| crystal | space group | system | theory | remark | result |
|---|---|---|---|---|---|
| amorphous 3:1:2 indium-gallium-zinc oxide | - | In atom (bonded to 6 O at 2.13 to 2.33 Å), defect-free, quenched sample 1 | HSE06 on r²SCAN geometries | such values missed their lab check, which had only other elements; a learned potential made the glass | indium-115 quadrupolar coupling C_Q -203 MHz |
| reaction Cu(P(CH3)3)(acac)(g) + 34 Al(CH3)2Cl(g) → CuAl2(s) + 15 AlH(CH3)2(g) + 17 Al(CH3)Cl2(g) + P(CH3)3(g) + CH2CCHCCH(g) + 3/2 C2H2(g) + 2 CO(g) + 16 CH3(g) | - | acac: acetylacetonate | ωB97M(2) with measured sublimation enthalpies and rev-vdW-DF2's formation energy of the solid | the same calculation in ωB97M-V missed its lab check | reaction enthalpy ΔH at T = 298 K 48.34 eV |
| 4H-SiC | P63mc | Mg on Si's site next to a vacancy of C, 4H polytype, charge +1, spin 1/2, on the hexagonal site of Si and the quasi-cubic site of C, about C1 symmetry, nucleus: C with 3 Si at 1.82 to 1.84 Å and 1 Mg at 2.09 Å, 3.39 Å from the atom with the most spin | PBEsol on HSE06 geometries | - | isotropic ¹³C hyperfine coupling constant 7.29 MHz; anisotropic ¹³C HFC A_aniso (A∥ = A_iso + 2A_aniso) 6.97 MHz; net unpaired spin inside the atomic Voronoi polyhedron 0.071 electrons |
| GaN(0001)-(2×2)-Ga_ad, clean surface | - | neutral In atom on Ga's site, 1.05 nm² cell | RPBE//r²SCAN+rVV10 | r2SCAN+rVV10 missed its lab check | segregation energy from the fifth atomic layer to an adatom's place (negative if favourable) -1.45 eV; segregation energy from the fifth atomic layer to the top atomic layer (a site that bears an adatom) (negative if favourable) -0.82 eV; segregation energy from the fifth atomic layer to the top atomic layer (a threefold site) (negative if favourable) -0.59 eV; segregation energy, E(atomic layer 3) − E(atomic layer 5) -0.03 eV |
| MoSi2 | - | step along [3-31] on the (110) surface, C11b structure, unreconstructed, one layer high, from the vicinal (3 2 -3) surface with terraces 5.6 Å wide | RPBE on rescaled PBEsol geometries | the same calculation in r2SCAN+rVV10 missed its lab check | ledge formation energy per edge repeat unit 947 meV; step line energy 119.7 meV/Å |
| Y adatom on pristine freestanding monolayer h-BN | - | where it lands | r²SCAN+rVV10 | this method missed its lab check | out-of-plane distance from the centre plane of the sheet 2.36 Å |
| gas-phase reaction Zn(SiH3)Cl → ZnCl + SiH3 | - | - | PBE0-D3(BJ) | - | enthalpy of bond dissociation at 298 K 289.7 kJ mol⁻¹; reaction entropy at 298 K and 1 bar 152 J/(mol K) |
| Nd-substituted polar orthorhombic HfO2 with Nd on 6.25% of cation sites and 1.56% of the O sites vacant to compensate it | - | stress-free, one quasi-random Hf30Nd2O63 cell, uniform polarization reversal through the tetragonal structure | HSE06 on r²SCAN+rVV10 geometries | the tetragonal structure is distorted; 4f levels left out | calculated bandgap energy (at the transition state) 5.9 eV |
| HfO2 + 6.25 at.% Si (cation basis), orthorhombic Pbca, antipolar | - | clamped to the polar phase's (001) plane at 0% biaxial strain, in its own lowest orientation, one quasi-random Hf30Si2O64 cell | DFT-r2SCAN | not checked against measurements | pseudocubic short-axis length 4.997 Å; intermediate pseudocubic lattice parameter 5.019 Å; longest edge of the pseudocubic cell 5.298 Å |
| amorphous 1:2:1 indium-gallium-zinc oxide | - | Ga atom (bonded to 4 O; to 5 O without the defect; 2.76 Å from the defect) at interstitial H (charge +1; as a hydroxyl; nearest metals Ga at 2.4 Å, Ga at 2.4 Å, Ga at 2.7 Å, Ga at 2.8 Å and Ga at 3.2 Å) | HSE06 on r²SCAN geometries | such values missed their lab check; a learned potential made the glass; includes a lasting rearrangement of the glass; the sign means little, as η is near 1 | C_Q (e²qQ/h) of ⁷¹Ga -16.6 MHz |
| gaseous ZrCl4(NCMe) | - | name: (acetonitrile)tetrachlorozirconium | binary-encounter-Bethe (BEB) theory on Hartree-Fock orbitals with an ωB97M-V threshold | not checked against measurements; Hartree-Fock's electronic state may differ from DFT's | total electron-impact ionization cross section Q_ion(12 eV) 0.315 Å²; total electron-impact ionization cross section Q_ion(15 eV) 2.63 Å²; total electron-impact ionization cross section Q_ion(20 eV) 7.84 Å²; total electron-impact ionization cross section Q_ion(30 eV) 14.9 Å²; total electron-impact ionization cross section Q_ion(50 eV) 20.6 Å²; total electron-impact ionization cross section Q_ion(70 eV) 21.8 Å² |
| a-InGaZnO4 at a low density of 4.75 g/cm³ | - | Ga atom (bonded to 5 O; 3.35 Å from the defect) at an O vacancy holding one H (charge +1; as H on metal; the missing O was bonded to 1 In, 1 Ga and 2 Zn; nearest metals Zn at 1.7 Å, Zn at 1.9 Å, Ga at 2.2 Å, In at 2.5 Å and Zn at 3.1 Å) | HSE06 on r²SCAN geometries | such values missed their lab check; a learned potential made the glass | C_Q (e²qQ/h) of ⁷¹Ga 18.6 MHz |
| adlayer of iPr-amd on Ni(111) | - | 1.32 nm² cell, iPr-amd: N,N'-diisopropylacetamidinate | rev-vdW-DF2 | the surface itself rearranges; at best metastable in rev-vdW-DF2; a forced packing, past saturation | work function at an adsorbate density of 3.0 nm⁻² 3.61 eV; mean Bader partial charge summed over each adsorbate, at 3.0 adsorbates per square nanometer -0.48 e |
| loss of one H atom from adsorbed Ti(NH)I to the N/Ti-terminated TiN(100) surface, leaving TiNI* and H* | - | - | harmonic transition-state theory on optB88-vdW//rev-vdW-DF2 | the same calculation in rev-vdW-DF2 missed its lab check on barriers; the barrier may be too low, as DFT didn't follow the whole path | log10 k_f(200 °C) in s⁻¹ 3.6; log10 k_f(300 °C) in s⁻¹ 5.1; log10 k_f(400 °C) in s⁻¹ 6.2; base-10 logarithm of the per-site reverse rate constant in s⁻¹ at 300 °C and unit coverages 11.7 |
| polar orthorhombic (Pca21) ZrO2 with Ga on 3.12% of the cation sites, Sc on 3.12% of the cation sites and compensating vacancies on 1.56% of the O sites | - | stress-free, one quasi-random Zr30GaScO63 cell, single domain, axis 1 the long one and 3 along the polarization as counted from fluorite | DFT-PBEsol | not checked against measurements | piezoelectric tensor element e33 -1.30 C/m2; piezoelectric tensor element e31 -1.29 C/m2; piezoelectric tensor element e32 -1.65 C/m2; piezoelectric tensor element e15 -0.21 C/m2; piezoelectric tensor element e24 0.79 C/m2 |
| gaseous GaBr | - | name: gallium monobromide | binary-encounter-Bethe (BEB) theory on Hartree-Fock orbitals with an ωB97M-V threshold | not checked against measurements | maximum total electron-impact ionization cross section 7.54 Å²; electron energy at the peak of the ionisation cross section 60 eV |
| N DB with three Ga back bonds near the Al2O3/(0001) GaN interface | - | 1.1 Å into the GaN from interface 2, the N face, (000-1), of GaN against Al2O3, total charge 0, reaction: among the atoms of N• + H2, a step that breaks N-H and forms N-H | r²SCAN+rVV10 + transition-state theory with a kT/h prefactor | one path at one site in one model; a more direct path may be much lower; not checked against measurements | base-10 logarithm of the zero-point-corrected forward rate in s⁻¹ at 125 °C 6.1; base-10 logarithm of the zero-point-corrected forward rate in s⁻¹ at 400 °C 9.1; log10 of the ZPE-corrected reverse rate constant in s⁻¹ at 125 °C 6.1; log10 of the ZPE-corrected reverse rate constant in s⁻¹ at 400 °C 9.1 |
| the gas-phase dissociative ionization e⁻ + B(NMe2) → B⁺ + NMe2 + 2 e⁻ | - | - | r²SCAN-D4//ωB97X-D3(BJ) | not checked against measurements | reaction threshold energy from thermochemistry at 0 K 13.73 eV |
| the aqueous cleavage of the Si-H bond of Si(OSiH3)2(SiH3)-H (a cluster model of silicon's native oxide) by HF2⁻ | - | 3 further explicit waters, etchant at 1 mol/L, associative path | ωB97M-V/SMD//B3LYP-D4 | this method missed its lab check; a lower path may exist | gas-phase electronic contribution to the activation free energy at 25 °C 9.9 kJ mol⁻¹; continuum solvation correction ΔΔG_solv to the free-energy barrier at 25 °C 26.1 kJ mol⁻¹; ZPE correction to the activation free energy at 25 °C 7.5 kJ mol⁻¹; finite-temperature enthalpy correction to the Gibbs free energy barrier (without ZPVE) at 25 °C 4.0 kJ mol⁻¹; entropic barrier −TΔS‡ at 25 °C 47.1 kJ mol⁻¹ |
| Pt(111)/wz-AlN(0001)/Pt(111) heterostructure under short-circuit conditions | - | 8 cation planes thick, fcc Pt strained to fit the film, abrupt single-domain model | r²SCAN+rVV10 | not checked against measurements; an electrode reconstructed | polarization along the film normal for the mid-film geometry at zero electric field, with respect to the layered hexagonal structure 135.1 μC/cm2; electric displacement at the centre of the film 135.1 μC/cm2; strain normal to the interface at the film's mid-thickness, taking bulk with the same in-plane lattice as zero 0.1 % |
| wurtzite-structure (B4) CoO(0001) with 5.7 bridging OH per nm², standing in for the native oxide of cobalt | - | reaction O-H* + Hf(OiPr)4 → O-Hf(OiPr)3* + iPrOH (Hf(OiPr)4 = tetraisopropoxohafnium), 1.40 nm² cell | optB88-vdW//r²SCAN+rVV10 | not checked against measurements; this method nearly closes the oxide's gap | E(adsorbed products) − E(separated reactants) -2.62 eV; ΔE_rxn (separated reactants → separated products) -1.92 eV; desorption energy E_des of the gas-phase product 0.69 eV |
| the gas-phase reaction Sc(OtBu)3 → Sc(OH)(OtBu)2 + Me2C=CH2 | - | - | transition-state theory on r²SCAN-D4//PBE0-D3(BJ) | not checked against measurements | lg(k∞/s⁻¹) at T = 200 °C -14.5; lg(k∞/s⁻¹) at T = 300 °C -9.8; lg(k∞/s⁻¹) at T = 400 °C -6.4 |
| amorphous HfO2 with 6.7 OH per nm² | - | tetrakis(ethylmethylamido)hafnium adsorbed on a full inhibitor layer of aniline (bound by aniline + OH* → C6H6N* + H2O; 4.2 per nm²), less one molecule per cell,, 1.19 nm² cell | r²SCAN+rVV10 | crowded by its periodic images; one patch of a glass that a learned potential made | minimum molecule–inhibitor H–H distance 2.03 Å; Hf height of the precursor above the pristine layer's top heavy atom 1.1 Å; net QTAIM (Bader) charge of the adsorbed species -0.01 e |
| SiO2(101) (α-cristobalite, 4.9 single silanols/nm²) | - | band of the bend of OH bonded to Si (mixed with the motion of the slab's own bonds; the higher in wavenumber of 2 such; 2 modes per cell) at the reacting site before the step O-H* + SiMe3Cl → O-SiMe2Cl* + CH4, 1.6 nm² cell | r²SCAN+rVV10 | - | relative contribution of the named vibration to the band 70 % |